Computed values

oxygen interstitial close to the amorphous Al2O3/amorphous InGaZnO4 interface (6.0 Å into the amorphous InGaZnO4 from interface 2, bonded to 2 O at charge +2, bonded to 1 Ga + 3 In + 1 Zn at charge -2, Fermi level at the VBM of amorphous InGaZnO4, against O2 molecules) was studied in hybrid DFT (HSE06) (remark: one site in one model; not converged with the cell's size; not checked against measurements), where its ΔEf, charge state +1 equals 0.06 eV.
A Ga atom (bonded to 4 O; to 5 O without the defect; 3.94 Å from the defect) at interstitial H (charge -1; as a hydroxyl; nearest metals Ga at 2.6 Å, In at 2.7 Å, Ga at 2.8 Å, Ga at 2.9 Å and Ga at 3.2 Å) in amorphous In-Ga oxide (In:Ga = 1:5) was studied in LAK on r²SCAN geometries (remark: such values missed their lab check; a learned potential made the glass; metals trap two of the electrons, and in HSE06 such forms are almost never as stable as charge +1; includes a lasting rearrangement of the glass), where its ⁷¹Ga quadrupole coupling C_Q (eQV_zz/h) equals -31.9 MHz.
Within hybrid DFT (HSE06), a complex of Hf-site La and Hf-site Ta in m-HfO2 (charge +1, spin 1/2, about C1 symmetry, nucleus: Hf with 7 O at 2.00 to 2.42 Å, 2.09 Å from the atom with the most spin) is found to have a Voronoi spin population of the atom of -0.014 electrons, a s contribution to the site's PAW-sphere spin magnetisation of -0.001 electrons and a d-projected spin magnetization within the atom's PAW sphere of -0.014 electrons.
Within optB88-vdW//rev-vdW-DF2, SiH3Cl* dissociation into SiH2Cl* and H* on the Si-terminated (112) surface of tetragonal WSi2 with 8.0 preadsorbed Cl atoms per nm² (1.24 nm² cell) (remark: the same calculation in rev-vdW-DF2 missed its lab check on clean surfaces' barriers; the layer has a lower arrangement that the search missed; the surface itself rearranges; the layer rearranges into a higher form than its reference, and a lower one may exist; may include a further rebuilding of the surface) is found to have a saddle-point energy with respect to the gaseous reactant of 1.08 eV.
Within LAK on r²SCAN geometries, InAlP2 (P-4m2) with Ge replacing 1.56% of the P atoms, i.e. 3.4×10²⁰ Ge atoms per cm³ (ordered alloy, periodic array of neutral dopants, at the undoped r2SCAN lattice, no spin-orbit coupling) (remark: not checked against measurements) is found to have a scattering potential of the dopant for valence band holes (product of cell volume and r.m.s. matrix element, wave vector change 0.48 Å⁻¹, 0.17 eV from the band edge) of 220 eV Å³.
The reaction Si-O + CH3OH → Si-OCH3 + H-O of one molecule with one Si-O bond in BPSG dielectric containing three boron and two phosphorus atoms per 14 silicon atoms (represented by Si28B6P4O75) (at one 1.6 Å bond picked as typical, with the attacked Si bonded to 4 O, and the leaving O to 2 Si at an angle of 138° to the bond) was studied in transition-state theory on r²SCAN+rVV10 (remark: not checked against measurements; the glass is a bond-switching model; may be several orders of magnitude too high; a higher saddle may lie on the way; no tunnelling or back reaction), where its lg k at 25 °C (rate constant k in s⁻¹, reactant molecule already beside the bond) equals -12.2 and its reaction rate per bond at 25 °C in equilibrium with a gas reservoir at 1 bar (log10 of the value in s⁻¹) equals -24.8.
Within r²SCAN with half a core hole, an O atom (neighbours In at 2.05 Å (which has 4 O), In at 2.08 Å (5 O), In at 2.11 Å (5 O)) in amorphous mixed oxide of indium, gallium and zinc in the atomic proportions 2:3:1 (defect-free, quenched sample 7, 1 eV broadening, energy scale calibrated to ZnO's measured peak) (remark: not checked against measurements; a learned potential made the glass) is found to have a maximum cross-section σ_max of the 1st of 3 O K-edge absorption peaks of 0.85 Mb, an O K-edge XANES peak height (absolute cross section, 2nd of 3 peaks) of 1.07 Mb and an oxygen K-edge X-ray absorption cross section at peak 3 of 3 of 1.16 Mb.
Within DD-PBE0, oxygen vacancy occupied by two hydrogen atoms in low-density amorphous InGaZnO4 (4.75 g/cm³) (remark: a learned potential made the glass; not checked against measurements) is found to have a standard deviation over sites of the lowest single-hop migration barrier for H moving between metal atoms, charge state 0 of 0.27 eV.
Within rev-vdW-DF2, the reaction Ru(C6H6)(chd)* → Ru(cyclo[CCHCHCHCHCH])(chd)* + H* on Ru(10-15) precovered with 11.8 H per nm² (1.69 nm² cell, chd: 1,3-cyclohexadiene) is found to have a stretched C-H bond length in the TS geometry (bond breaking) of 1.69 angstrom, a magnitude of the imaginary vibrational wavenumber at the saddle point, slab kept rigid of 787 1/cm, a net atomic Bader charges summed over the adsorbate in the transition state of -0.39 e and a zero-point energy correction to the forward activation energy of -0.20 eV.
adsorbed H atom on N-precovered Ir(111), N precoverage 5.8 × 10¹⁴ cm⁻² (1.03 nm² cell) was studied in r²SCAN+rVV10//rev-vdW-DF2 (remark: the same calculation in rev-vdW-DF2 missed its lab check on clean surfaces), where its ΔE_form, H2(g) reference equals -0.59 eV and its change in E_ads with respect to the pristine surface (positive = less strongly bound) equals 0.03 eV.
the reaction Ni(cyclo[CCHCHCHCH])(Cp)* → Ni(Cp)* + cyclo[CCHCHCHCH]* on Al/Ni-terminated NiAl(110) was studied in harmonic transition-state theory on rev-vdW-DF2 (remark: this method missed its lab check on barriers; an adsorbate's ring lies on the surface, and has nearly left its metal; the saddle has no imaginary mode on a rigid slab), where its log10 of the forward rate coefficient in s⁻¹ at 200 °C equals 7.6, its log10 of the forward rate coefficient in s⁻¹ at 300 °C equals 8.5 and its log10 of the forward rate coefficient in s⁻¹ at 400 °C equals 9.1.
SiH2CH3 adsorbed on Pt(111) was studied in rev-vdW-DF2, where its minimum adsorbate–surface Si–Pt distance equals 2.35 angstrom, its r(C–H) within the adsorbate equals 1.10 angstrom, its r(C–Si) within the adsorbate equals 1.88 angstrom and its r(Si–H) within the adsorbate equals 1.50 angstrom.
Within r²SCAN+rVV10, a slab model of the tetragonal Hf0.5Zr0.5O2 (101) surface (P42/nmc, free-standing, 3 cation layers) (indexed on a 3.6 × 3.6 × 5.2 Å cell, Hf and Zr in alternate planes, with 4 × (O replaced by 2 F) on each face per 45 Å² cell) (remark: not checked against measurements; it may have no barrier to the lower form; only metastable) is found to have an effective coordination number in cation layer 1, counted from the surface with the higher vacuum level of 6.5, an effective coordination number in cation layer 2, counted from the surface with the higher vacuum level of 7.1 and an effective coordination number in cation layer 3, counted from the surface with the higher vacuum level of 6.4.
Within hybrid DFT (HSE06), Al-site Mn in luzonite-type Ga3AlAs4 (an ordered alloy) (remark: not converged with the cell's size; less sure for a partly filled d or f shell; this method missed its lab check) is found to have a trap level Et − Ev (-/0) of 0.05 eV and a trap depth Ec − Et (-/0) of 1.63 eV.
the protonolysis reaction Pt(CH3)(OH)(CO)2(g) + H2O(g) → Pt(OH)2(CO)2(g) + CH4(g) was studied in transition-state theory with Eckart tunneling on ωB97M-V//ωB97X-D3(BJ) (remark: this method missed its lab check on rates), where its log₁₀ reaction probability per collision (100 °C, high-pressure limit) equals -33.4, its log₁₀ reaction probability per collision (200 °C, high-pressure limit) equals -27.5, its log₁₀ reaction probability per collision (300 °C, high-pressure limit) equals -23.5 and its log₁₀ reaction probability per collision (400 °C, high-pressure limit) equals -20.6.
Vacancy-mediated migration of Re in MoN [Pnma] (on Mo's site, paired with a vacancy of Mo, axes b < c < a, rich limits set by the pure elements or spontaneous vacancies, ignoring other compounds) was studied in optB86b-vdW on r²SCAN geometries (remark: the same calculation in r2SCAN missed its lab check; the perfect host can distort, which makes this less sure; diffusion in real samples may be far faster), where its activation energy of diffusion with equilibrium vacancies, Mo-rich equals 3.82 eV and its activation energy of diffusion with equilibrium vacancies, N-rich equals 2.75 eV.
the H-transfer step H2O(ad) + hfac(ad) → OH(ad) + hfacH(ad) on the (100) facet of Rh (Hhfac: hexafluoroacetylacetone (enol), hfac: hexafluoroacetylacetonate) was studied in harmonic transition-state theory on RPBE//rev-vdW-DF2 (remark: a lower minimum lies just before the saddle), where its log10 of the site-normalized forward rate constant in s⁻¹ at unit coverages, 200 °C equals 8.7, its log10 of the site-normalized forward rate constant in s⁻¹ at unit coverages, 300 °C equals 9.0 and its log10 of the site-normalized forward rate constant in s⁻¹ at unit coverages, 400 °C equals 9.2.
An In atom (bonded to 5 O and 1 H; to 5 O without the defect; 1.95 Å from the defect) at interstitial H (charge -1; as H on metal; nearest metals Zn at 1.9 Å, In at 1.9 Å, In at 2.1 Å, In at 3.1 Å and In at 3.2 Å) in amorphous mixed oxide of indium, gallium and zinc in the atomic proportions 3:1:1 was studied in LAK on r²SCAN geometries (remark: such values missed their lab check, which had only other elements; a learned potential made the glass; usually not the lowest form at this charge; includes a lasting rearrangement of the glass), where its indium-115 quadrupolar coupling C_Q equals -230 MHz.
Within r²SCAN on a learned potential's geometries, an added oxygen atom in amorphous Ni50Ta50 (mean over cells) (remark: a learned potential made the glass) is found to have a mean jump length along the easiest percolating path of 1.4 angstrom.
Within DFT-PBEsol, the band of the O-H stretch of OH bonded to Zr (the 3rd highest in wavenumber of 3 such; one mode per cell) at the reacting site before the step Zr-O-H* + HfCl4 → Zr-O-HfCl3* + HCl (earlier: ZrCl4 binds at O-H and loses Cl as HCl, then H2O replaces the grafted group's Cl with OH, releasing HCl (three times)) on α-cristobalite SiO2(101) with 4.9 single silanols per nm² (1.6 nm² cell) (remark: not checked against measurements) is found to have an IR band intensity per simulation cell (electric field along the surface normal) of 20 km/mol.
Zr-site Sc in orthorhombic PbZrO3 was studied in hybrid DFT (HSE06) (remark: this charge state isn't settled), where its nearest-neighbor Sc-O distance (charge state +3) equals 2.04 angstrom, its off-center displacement of Sc (charge state +3) equals 0.07 angstrom, its nearest-neighbor Sc-O distance (charge state -1) equals 2.04 angstrom and its off-center displacement of Sc (charge state -1) equals 0.02 angstrom.
Within DFT-PBEsol, Pca2₁ Hf0.5Zr0.5O2 with 12.5% Ta on cation sites and 6.25% N on anion sites (stress-free, one quasi-random Hf14Zr14Ta4O60N4 cell) (remark: not checked against measurements) is found to have an ε∞ (mean) of 5.72.
the isolated-molecule (gas-phase) reaction Al(CH3CH(CH3)O)(CH3)2 + CH3OH → Al(CH3CH(CH3)O)(CH3O)(CH3) + CH4 was studied in transition-state theory with Eckart tunneling on PW6B95-D3(BJ)//ωB97X-D3(BJ) (remark: the same calculation in ωB97M-V missed its lab check on rates; overstated, as the saddle lies below the reactants), where its log10(k∞/cm³ molecule⁻¹ s⁻¹) at 100 °C equals -14.0, its log10(k∞/cm³ molecule⁻¹ s⁻¹) at 200 °C equals -14.3, its log10(k∞/cm³ molecule⁻¹ s⁻¹) at 300 °C equals -14.4 and its log10(k∞/cm³ molecule⁻¹ s⁻¹) at 400 °C equals -14.5.
Within HSE06 ΔSCF on r²SCAN+rVV10 geometries, a C atom (bonded to 2 H and 2 C) of intact adsorbed Si(nPr)Cl3 on (001)-oriented anatase TiO2 after surface hydroxylation (4.7 × 10¹⁴ terminal OH groups/cm²) (coverage 0.78 per nm²) (remark: not checked against measurements; the real surface's full reconstruction is left out) is found to have a core-level C 1s binding-energy shift (relative to C bonded to 2 H and 2 C in gaseous Si(nPr)Cl3) of -1.05 eV.
Within r²SCAN+rVV10, the etch step ClF3(g) → ClF2 (near the surface, with no covalent bond to it) + F (on 3 Mo), where the ClF2 is held as an anion (ClF3 breaking its Cl-F bond) on ML MoS2 with 1/16 of its upper-layer S sites vacant (1.40 nm² cell) is found to have a ZPE correction to E_ads (before reaction) of 0 eV and a change in zero-point energy from the separated reactants to the product of 0.00 eV.
Within PBEsol on HSE06 geometries, a complex of Al-site Hf and Al-site Zr in w-AlN (charge +1, spin 1/2, about C1 symmetry, nucleus: Hf with 4 N at 2.03 to 2.08 Å, part of the defect, 3.05 Å from the atom with the most spin) (remark: hardly checked against measurements for such a metal; the isotropic part lacks core polarization) is found to have an A_iso(¹⁷⁷Hf) of 34.2 MHz and an axial part (A∥ − A_iso)/2 of the ¹⁷⁷Hf hyperfine tensor of 22.3 MHz.
Within DFT (r2SCAN), an O atom (neighbours Zn at 1.90 Å (which has 4 O), Zn at 2.08 Å (4 O), In at 2.17 Å (5 O), In at 2.47 Å (5 O); 2.8 Å from the defect) at interstitial H (charge -1; as H on metal; nearest metals In at 1.9 Å, In at 2.0 Å, Zn at 2.9 Å, In at 3.1 Å and In at 3.1 Å) in amorphous oxide of In and Zn in the atomic ratio 2:1 (remark: not checked against measurements; a learned potential made the glass; usually not the lowest form at this charge; without the cell's charged background, about 0.2 eV higher per unit of positive charge; with the core hole its sign may differ) is found to have an initial-state O 1s binding energy relative to the average for oxygen in the defect-free film of -0.64 eV and an initial-state ΔBE(O 1s) vs. the same atom without the defect of -0.55 eV.
Within LAK with a full core hole on r²SCAN geometries, an O atom (neighbours Ga at 1.89 Å (which has 4 O), In at 2.11 Å (5 O), In at 2.21 Å (6 O), In at 2.41 Å (6 O)) in amorphous oxide of In and Ga in the atomic ratio 2:1 (defect-free, quenched sample 3, 1 eV broadening, energy scale calibrated to ZnO's measured peak) (remark: such values missed their lab check; a learned potential made the glass) is found to have a leading-edge position of the O K-edge XAS at σ_abs = 0.25 Mb of 531.31 eV, a center of mass of the O K-edge XAS spectrum between 528 and 548 eV of 538.64 eV, an oxygen K-edge absorption peak energy (1st of 3 peaks) of 533.5 eV, an O K-edge absorption peak energy (2nd of 3 peaks) of 535.8 eV and an O K-edge absorption peak energy (3rd of 3 peaks) of 539.1 eV.
Ta at the coincidence interface of Ir(111) with bcc Ta(110) (most stable site, one solute atom per 0.77 nm², matched at 6:5 surface cells, rotated by 19.5°, Ta strained by 0.8% and -1.3%) was studied in DFT (r2SCAN) (remark: an idealized interface, with no sites tried inside the Ta), where its shortest Ta–Ir interatomic distance involving the solute equals 2.68 angstrom, its Bader partial charge of the Ta impurity atom equals 1.76 e and its atomic volume of the Ta solute (Voronoi) equals 14.5 Å^3.
Within optB86b-vdW on r²SCAN geometries, vacancy-mediated migration of Li in Re [P63/mmc] (on Re's site, paired with a vacancy of Re) (remark: not checked against measurements) is found to have a migration energy for three-dimensional diffusion of 1.66 eV, a peak energy of the highest impurity–vacancy exchange step, measured from the most strongly bound impurity–vacancy pair of 0.87 eV and an Eb(solute–vacancy), with Eb > 0 for attraction of 0.14 eV.
Within r²SCAN molecular dynamics, one impact of a neutral 5 eV H atom on freestanding monolayer h-BN (incident along the normal, on a line that passes 0.71 Å from B at the top and 0.73 Å from N at the top, slab at 0 K, depths below the host's highest atom, negative above it) (remark: one trajectory, not a mean) is found to have an increase in potential energy at t = 0.3 fs of -0.04 eV, an increase in potential energy at t = 2.3 fs of 0.01 eV, an increase in potential energy at t = 4.4 fs of 0.45 eV, an increase in potential energy at t = 6.7 fs of 2.23 eV, an increase in potential energy at t = 8.5 fs of 4.53 eV and an increase in potential energy at t = 11.5 fs of 1.62 eV.
Within r²SCAN with a full core hole, an O atom (of a hydroxyl; neighbours Zn at 1.91 Å (which has 4 O), Ga at 2.03 Å (5 O); H at 0.974 Å; 0.97 Å from the defect) at interstitial H (charge +1; as a hydroxyl; nearest metals Zn at 2.4 Å, Zn at 2.5 Å, Ga at 2.6 Å, Zn at 2.7 Å and Ga at 3.0 Å) in amorphous oxide of Ga and Zn in the atomic ratio 2:1 (1 eV broadening, energy scale calibrated to ZnO's measured peak) (remark: not checked against measurements; a learned potential made the glass; includes a lasting rearrangement of the glass) is found to have a maximum cross-section σ_max of the 1st of 2 O K-edge absorption peaks of 1.17 Mb and an O K-edge XANES peak height (absolute cross section, 2nd of 2 peaks) of 0.44 Mb.